Simulation summary

TlCdTeCl (P3m1) by r2SCAN+rVV10 → volume 34.1 Å3/atom